| Formula | Space group | System | Theory | Result |
|---|---|---|---|---|
| (311) cubic IrSn2 surface | Fm-3m, #225 | 3.8 Å thick layer | WC | near-Fermi-level density of states (DOS, window half-width ≈ 0.2 eV) 0.639 states/eV per atom |
| (110) tetragonal Co4In5Ni surface | P4/mmm, #123 | 4.4 Å thick layer | HSE06 hybrid DFT | near-Fermi-level density of states (DOS, window half-width ≈ 0.2 eV) 0.272 states/eV per atom; spin polarization around the Fermi energy 11.94 %; highest spin moment of any atom 1.971 μB |
| MgPd2Sc3 | - | thin (110)-oriented layer, thickness of about 12 Å, with substitution of the outermost Mg by Cd | vdW-DF-C09 | near-Fermi-level density of states (DOS, window half-width ≈ 0.2 eV) 0.881 states/eV per atom |
| (010) orthorhombic FeGe4NiY2 surface | Amm2, #38 | 4.1 Å thick layer | HSE06 hybrid DFT | near-Fermi-level density of states (DOS, window half-width ≈ 0.2 eV) 0.363 states/eV per atom |